Calculated properties

[DFT-r2SCAN] TiTaMnNi in F-43m, +0.5% biaxial strain in the (001) plane: theoretical Eg = 0.0 eV
[DFT-HSE06] Y₄Lu₂WO₁₂ in P-1: theoretical Eg = 4.5 eV
[DFT-HSE06] Ba3BrCl5 in Amm2: theoretical Eg = 5.6 eV
[DFT-PBEsol] M'-LuTaO4 in P2/c: theoretical Eg = 4.1 eV
[optB88-vdW] Ba₂HFI₂ in P-4m2, lattice fixed to that of Ba₂HFBr₂: theoretical Eg = 3.8 eV
[DFT-HSE06] Ag3Au3H4F2 in Cm: theoretical Eg = 1.1 eV
[HSEsol] RhAg₂ in I4/mmm: theoretical Eg = 0.0 eV
[r²SCAN+D3(BJ)-ATM] 2H delafossite YCuO₂, uniaxial strain ε = +0.8% along [0001]: theoretical Eg = 3.0 eV [experiment: unstrained YCuO2 (phase not stated): optical gap 3.5 eV]
[DFT (LDA)] Rb₃CdH₅ in I4/mcm: theoretical Eg = 2.8 eV
[r²SCAN+SOC] Co3Ni in Pm-3m, at 4.5 GPa: theoretical Eg = 0.0 eV
[DFT-HSE06] Sr3Sc2O6 in I4/mmm, +2.4% biaxial strain in the (001) plane: theoretical Eg = 4.1 eV
[HISS] YIr₂Zn in R3m: theoretical Eg = 0.0 eV
[OFR2] PtRh3 in Cmmm: theoretical Eg = 0.0 eV
[DFT-PBEsol] Y3CuSnS7 in P63: theoretical Eg = 1.5 eV
[rSCAN] ScNiAs in F-43m, -0.5% biaxial strain in the (001) plane: theoretical Eg = 0.6 eV
[HISS] Cs4Au2PBi in Amm2: theoretical Eg = 1.7 eV